DFT results

Within hybrid DFT (HSE06), B19 MoIr (ε_biax = -2% in the (001) plane) is found to have a calculated band gap of 0.00 eV. As measured, unstrained MoIr (Pmma) has a band gap of 0 eV (a metal, no gap).
monoclinic Sn5GeSi3C (Cm, no. 8) (ε_biax = -4.5% in the (001) plane) was studied in HSE12, where its calculated band gap equals 0.00 eV.
Ru3Zn (P4/mmm) (on the lattice of Co3Zn) was studied in hybrid DFT (HSE06), where its calculated band gap equals 0.00 eV.
Within HSEsol, Fr2AsOCl4F (I4mm) (-0.8% uniaxial strain along [001]) is found to have a calculated band gap of 3.42 eV.
Within HSE12+SOC, hexagonal ordered Hf0.75Zr0.25C (P-6m2, no. 187) is found to have a calculated band gap of 0.00 eV.
Within hybrid DFT (HSE06), orthorhombic CaS3 (Aea2, no. 41) (at the lattice parameters of SrS3) is found to have a calculated band gap of 2.09 eV.
Within hybrid DFT (HSE06), trigonal ordered In0.25Ga0.75As (P3m1, no. 156) is found to have a calculated band gap of 0.79 eV. Experimentally, In0.25Ga0.75As (alloy, F-43m) has a band gap of 1.18 eV (film, strained on GaAs, optical measurement).
orthorhombic CuAgWS4 (I222, no. 23) was studied in vdW-DF3-opt1, where its calculated band gap equals 1.41 eV.